Computed values

We ran r2SCAN+SOC on monoclinic Nb2WTiC4 (space group Cm) and found that its mean atomic volume is 11.1 A^3/atom.